Simulation summary

With r2SCAN meta-GGA, we obtain for the (11-3) facet of double perovskite IrLa2NiO6 (terminated by O over 3 O) a direction-averaged surface stress (tensile positive) of 0.8 N/m.
With r2SCAN meta-GGA, we obtain for a neutral Rh vacancy in Mg5MnRh6 (Cmmm) (site 8n at 0 0.16 0.25, Rh-rich) a ΔEf of 1.34 eV.
Calculations on paired Lu-on-V and V-on-Lu antisites in scheelite-type lutetium orthovanadate (I41/a, no. 88) (charge: 0) with r2SCAN meta-GGA yield an energy cost of swapping two nearby atoms of 4.97 eV.
With r2SCAN meta-GGA, we obtain for L12 NbRh3 a distance between the nearest niobium and rhodium atoms of 2.73 Å.
Calculations on the (110) facet of Er5Mg24 (I-43m, no. 217) (terminated by 2 Mg over ErMg2) with r2SCAN meta-GGA yield a direction-averaged surface stress (tensile positive) of 0.3 N/m.
Calculations on a La-on-Zn antisite (LaZn) in La2MgTe5Zn (Cmc21, no. 36) with HSE06 hybrid DFT (remark: further charges may be stable) yield a (+/0) donor level above the valence band of 1.34 eV and a (+/0) donor level below the conduction band of 0.04 eV.
Calculations on the (001) facet of Ca2GaPd2 (C2/c, no. 15) (terminated by a half layer of Ga over Ca) with r2SCAN meta-GGA yield a surface energy σ of 1.07 J/m^2.
With r2SCAN with HSE06 band edges, we obtain for an O-site vacancy (VO) in La3O6Y (R-3, no. 148) (site 18f at 0.03 0.21 0.41, in the growth that favours it most) (remark: further charges may be stable) a midgap formation energy of -1.18 eV.